Simulation summary

Task: estimate the r2SCAN+U result for LiV3O3F7 (P1, No. 1).
Answer: net magnetization 0.1 μB per atom

Q: What does HSE06, with r2SCAN's spin-orbit correction give for LiMgAs (F-43m, No. 216)?
A: The calculated cell absorber E_g is 1.85 eV.

Q: What does r2SCAN give for Fe3Zn (Cmmm, No. 65)?
A: The ΔH_f is 0.0 eV/atom.

Q: What does r2SCAN+rVV10 give for CaZn2O3 (Imm2)?
A: The ΔH_f is -2.1 eV/atom.

Q: What does G0W0 with spin-orbit coupling give for CsNbSBr4 (C2)?
A: The calculated VBM–CBM gap is 3.4 eV.

Task: estimate the optB86b-vdW result for HfCu (P4/nmm, No. 129).
Answer: mass density 12.10 g/cm³, decomposition energy ΔE_d (compound minus competing phases) 11 meV atom⁻¹ and Fermi-level density of states 0.56 per eV per atom

Q: What does HSE06 give for Ca2Ru2O7 (Fd-3m)?
A: The volume per atom is 12 Å3/atom.

Task: estimate the HSE06 result for Li2Si2O5 (Ccc2).
Answer: calculated VBM–CBM gap 7.2 eV

Task: estimate the r2SCAN+rVV10 result for C4N4S3 (Pbcn, No. 60).
Answer: net magnetization 0.0 μB per atom

Task: estimate the r2SCAN result for a (001)-oriented surface of Hf2NbAl (Cmcm, No. 63).
Answer: work function Φ 4.3 eV

Q: What does HSE06 give for AgZnGaS3 (Cm, No. 8)?
A: The calculated VBM–CBM gap is 2.0 eV.

Q: What does HSE06 give for Rb2HfF6 (P-3m1, No. 164)?
A: The calculated minimum direct energy gap is 9.55 eV.